Simulation summary

| compound | system | method | remark | trap energy above the monoclinic HfO2 valence band, +1/0 transition [eV] | trap energy above the monoclinic HfO2 valence band, 0/-1 transition [eV] |
|---|---|---|---|---|---|
| H-decorated V_O near the interface between the (001) face of monoclinic HfO2 and amorphous SiO2 | distance to interface 1 = 0.2 Å, in m-HfO2 | DFT-r2SCAN | one site in one model; a metastable level in HSE06; the defect moves or rebonds away from this site; includes a wider rearrangement of the stack; its depth differs with its charge; the same calculation in HSE06 missed its lab check | 4.37 | 3.18 |